Simulation summary

Formula & Case & Functional & Remark & Longitudinal surface stress along the 5.27 Å edge of the surface cell (negative if compressive) [N/m] & τ⊥ (surface stress normal to the 5.27 Å cell edge, tension positive) [N/m] & Shear surface stress abs(f12) (axis 1 along the 5.27 Å lattice vector) [N/m] \\
\hline
free-standing Hf0.5Zr0.5O2 slab (parent phase: monoclinic P21/c, orientation: (110), cation layers: 4) & Hf and Zr in alternate planes, bare & r2SCAN+rVV10 & not checked against measurements & -2.42 & 2.24 & 0.15 \\